Within r²SCAN on r²SCAN+rVV10 geometries, intact adsorbed iPrOH on bare Pt(111) slab (adsorption density 0.94 nm⁻²) is found to have a work function with the adsorbate of 4.81 eV. Within r²SCAN on r²SCAN+rVV10 geometries, the adsorbed product of the step O2 → O* + O* (O2 dissociates at its O-O bond) on bare Ir(111) slab (adsorption density 0.98 nm⁻²) (remark: the product may have lower forms) is found to have a work function with the adsorbate of 5.72 eV. The adsorbed product of the step N-H* + SiH2Cl2 → N-SiH2Cl* + HCl on NH-terminated TiN(111) (1 ML of NH on the sites of the next N layer) (adsorption density 1.08 nm⁻²) was studied in r²SCAN on r²SCAN+rVV10 geometries (remark: an idealized termination; the product may have lower forms), where its work function with the adsorbate equals 3.39 eV. Within r²SCAN on r²SCAN+rVV10 geometries, intact adsorbed Pt(MeCp)Me3 on bare W(110) slab (adsorption density 0.88 nm⁻²) (remark: partly dissociated, with a bond stretched by over 18%; at best metastable, as a reacted form is lower) is found to have a work function with the adsorbate of 4.14 eV.